Calculated properties

Task: estimate the DFT-r2SCAN result for the (101) surface of IrTa in #51 (terminated by Ir over Ta).
Answer: isotropic part of the surface stress tensor (positive for tension) 1.7 N/m

Q: What does r2SCAN with HSE06 band edges give for a Cu_{Ge} center in monoclinic Cu2GeS3 in #9 (remark: further charges may be stable)?
A: The number of singly occupied orbitals in the 0 charge state is 1, the number of singly occupied orbitals in the -1 charge state is 2 and the number of singly occupied orbitals in the -2 charge state is 1.

Q: What does DFT-r2SCAN give for a neutral V_{O} center in Fe2BaOS2 in #59 (O-rich growth conditions)?
A: The ΔEf without atomic relaxation is 5.45 eV and the change in net magnetic moment is 0.0 Bohr magnetons.

Task: estimate the r2SCAN+U result for the (10-10) surface of VSnMnF6 in #163 (terminated by Mn (out of MnV) over half a layer of F, half a layer of F, V (out of MnV) and Sn2F4).
Answer: surface energy γ 0.35 J m⁻²